DFT results

compound; symmetry; system; method; remark; result
ε-W₂C; -; -; MS0; -; density of states within about 0.4 eV of the Fermi level 0.535 states/eV per atom
TiIrAl₅; P4/mmm, no. 123; Ag-for-Ir substitution, 1/4 substitution; r2SCAN meta-GGA; -; density of states within about 0.4 eV of the Fermi level 0.427 states/eV per atom
Hf₃S; I4̄, no. 82; -; r2SCAN meta-GGA; -; density of states within about 0.4 eV of the Fermi level 0.611 states/eV per atom
Ge₄SiC; I4̄m2, no. 119; neutral Si-on-Ge antisite defect (next to 2 Ge and 2 Si), simulation box of 30 atoms; MVS; -; density of states within about 0.4 eV of the Fermi level 0.033 states/eV per atom
KAu₃Sn₃; Pmmn, no. 59; -; vdW-DF-C09; -; density of states within about 0.4 eV of the Fermi level 0.334 states/eV per atom
In₂Al₂N₃P; Pm, no. 6; neutral vacancy on the Al sublattice (next to 3 N and 1 P), simulation box of 32 atoms; r2SCAN+SOC; -; density of states within about 0.4 eV of the Fermi level 0.241 states/eV per atom
ScNbPd₆; P4/mmm, no. 123; Ni-for-Pd substitution (next to 4 Nb and 8 Pd), 1/24 substitution; HSE06 hybrid DFT; -; density of states within about 0.4 eV of the Fermi level 0.314 states/eV per atom
fcc Zr; -; neutral interstitial Zr, simulation box of 27 atoms; r2SCAN+SOC; -; density of states within about 0.4 eV of the Fermi level 1.321 states/eV per atom
CaPt₂O₄; P4₂/mmc, no. 131; -; r2SCAN meta-GGA; -; density of states within about 0.4 eV of the Fermi level 0.604 states/eV per atom
UAgCu4; F-43m; -; DFT-LDA; not the ground state; "density of states within about 0.4 eV of the Fermi level 1.568 states/eV per atom; spin polarisation near the Fermi level 67.13 %; largest spin moment on one atom 1.223 μB"
TiW₄Si₁₀; I4/mmm, no. 139; Al-for-Si substitution (site 5 of 5), 10% Al doping; MS-B86bl; -; density of states within about 0.4 eV of the Fermi level 0.273 states/eV per atom
Mo₃Cr; Pm3̄n, no. 223; -; DFT (PBEsol); -; density of states within about 0.4 eV of the Fermi level 0.772 states/eV per atom